We ran HISS on interstitial oxygen near the interface between amorphous Al2O3 and the underlying amorphous In3GaZn2O8 (3.6 Å into the amorphous Al2O3 from interface 1, bonded to 1 Al + 1 In + 1 O at charge +1, bonded to 3 Al at charge -2) (remark: one site in one model; its depth differs with its charge; the same calculation in HSE06 missed its lab check) and found that its +1/0 trap level above the valence band edge of amorphous In3GaZn2O8 is 1.33 eV.